{"compound": "Me-amd adsorbed on Ru(0001) precovered with 9.8 O per nm²", "system": "1.02 nm² cell, Me-amd: N,N'-dimethylacetamidinate", "method": "rev-vdW-DF2", "Bader net charge Q_ads [e]": -0.10, "adsorption-induced work function change [eV]": -1.75, "ω_max of the adsorbate (harmonic) [1/cm]": 3061}
{"compound": "CCHCHCCHCO adsorbed on the Ir (111) facet", "method": "rev-vdW-DF2", "Bader net charge Q_ads [e]": -0.71, "Δφ on adsorption at 1.03 nm² per adsorbate [eV]": -0.47, "ω_max of the adsorbate (harmonic) [1/cm]": 3071}
{"compound": "B* on Mo(110) with 8.0 pre-adsorbed O* per nm²", "system": "1.12 nm² cell", "method": "rev-vdW-DF2", "Bader net charge Q_ads [e]": -0.88, "adsorption-induced work function change [eV]": 0.25, "ω_max of the adsorbate (harmonic) [1/cm]": 819}
{"compound": "TiCp2Cl2 adsorbed on α-cristobalite SiO2(101) with 4.9 single silanols per nm²", "system": "coverage 0.61 per nm², intact", "method": "r2SCAN+rVV10", "sum of the net atomic Bader charges over the adsorbate [e]": 0.07, "vacuum level shift ΔE_vac due to adsorption [eV]": -1.06}
{"compound": "adsorbed cyclo-C(CH)CHCHCHCH on the (111) surface of rhodium", "method": "rev-vdW-DF2", "Bader net charge Q_ads [e]": -0.32, "Δφ on adsorption at 1.01 nm² per adsorbate [eV]": -0.87, "ω_max of the adsorbate (harmonic) [1/cm]": 3102}
{"compound": "WCl5 adsorbed on Si(111), with one H on each top Si atom", "system": "coverage 0.87 per nm², intact", "method": "r2SCAN+rVV10", "sum of the net atomic Bader charges over the adsorbate [e]": -0.12, "vacuum level shift ΔE_vac due to adsorption [eV]": 0.58, "unsigned net spin moment of the adsorbate by Hirshfeld population analysis [μ_B]": 0.98}